At the DFT-r2SCAN level, LaAgIn5 (P4/mmm, no. 123) shows an average DOS within approximately ±0.4 eV of the Fermi level of 0.424 states/eV per atom.

According to DFT-PBEsol, ordered LaZn2In0.25Ga0.75 (Fmm2, no. 42) has an average DOS within approximately ±0.4 eV of the Fermi level of 0.452 states/eV per atom and an alloy formation enthalpy from the Pmma parent compounds LaZn2In and LaZn2Ga of 8.202 meV atom⁻¹.

At the DFT-PBEsol level, Mg3Zr2TaZn3Sn3 (P-1, no. 2) shows a B0 of 93 GPa.

According to DFT-PBEsol, Mn2Fe3Pd3Ni2 (P4mm) (remark: not the ground state) has an elastic stiffness c13 of 158.2 GPa, an elastic stiffness c33 of 251.5 GPa, an elastic stiffness c44 of 106.6 GPa, a largest local magnetic moment (spin contribution) of 3.699 Bohr magnetons, a ν (Hill average) of 0.315 and an aggregate compressional wave velocity VP of 5.487 km s⁻¹.

At the DFT (LDA) level, a Se_P center (site 3 of 7) in Ga6Al2NP7 (R3m, no. 160) (substituted fraction x = 1/21) (remark: doubtful: it includes the strain energy of another functional's geometry) shows an energy of substitution of 0.38 eV.

According to B1WC, a Si_P center in chalcopyrite-type zinc germanium phosphide (substituted fraction x = 1/16) (remark: doubtful: the moment doesn't fit the electron count, so bands are partly filled on this k-mesh) has a computed widest gap in the density of states around EF of 1.032 eV, a computed energy separation between the highest filled and lowest empty states of 0.000 eV, a total magnetic moment per cell of 0.749 Bohr magnetons and a largest local magnetic moment (spin contribution) of 0.127 Bohr magnetons. Experimentally, undoped ZnGeP2 (chalcopyrite, I-42d) has a band gap of 2.2 eV (0 K, direct).

According to DFT-HSE06, La2Al4SnSi3 (Amm2) has an atomic volume of 20.6 Å3/atom.

According to TM, a (110)-oriented surface of IrRhZnSn (F-43m, no. 216) (d_slab = 8.8 Å) has a computed band gap of 0.00 eV.